Calculated properties

Al3≡N• dangling bond near the Al2O3/Al0.25Ga0.75N(0001) interface, 1.3 Å into the Al0.25Ga0.75N from interface 2, the N face, (000-1), of Al0.25Ga0.75N against Al2O3 | TASK (remark: one site in one model; the same calculation in HSE06 failed its lab check on Si and SiC) | E_t − E_v (+1/0), Al0.25Ga0.75N 0.08 eV | E_t − E_v (0/-1), Al0.25Ga0.75N 0.93 eV
interstitial H at the interfaces of Si3N4 on both polar surfaces of Al0.25Ga0.75N, 1.7 Å into the amorphous Si3N4 from interface 1, the metal face, (0001), of Al0.25Ga0.75N against Si3N4, bonded to 1 N at charge +1, bonded to 1 Ga at charge -1 | TASK (remark: one site in one model; a metastable level in HSE06; the H stays a proton, with its electrons on the stack's own atoms; the same calculation in HSE06 missed its lab check) | E_t − E_v (0/-1), Al0.25Ga0.75N 2.08 eV
Ga dangling bond (backed by three N) with added H near the interface of SiO2 on the polar faces of Al0.25Ga0.75N, 0.5 Å into the Al0.25Ga0.75N from interface 1, the metal face, (0001), of Al0.25Ga0.75N against SiO2 | hybrid DFT (HSE06) (remark: one site in one model; a metastable level; a lower structure may be missing; the passivant doesn't stay bonded at the defect; the defect moves or rebonds away from this site; a nearby site is lower; a lower state of another sort isn't counted; this method missed its lab check) | E_t − E_v (+2/+1), Al0.25Ga0.75N 3.11 eV